First-principles data

The (100) surface of NiGaSn [F-43m] (no spin) was studied in DFT-r2SCAN, where its surface energy equals 1.27 J/m².

Within DFT-r2SCAN, a (101)-oriented surface of HfZrO [P2_1/c, no. 14] is found to have a surface energy of 2.08 J/m².

A (10-14)-oriented surface of Sc2GeTe [R-3m, no. 166] was studied in DFT-r2SCAN, where its surface energy equals 0.66 J/m².

Within r2SCAN+rVV10, a (30-1)-oriented surface of Cu2ZnSiSe2S2 [C2, no. 5] is found to have a surface energy of 0.66 J/m².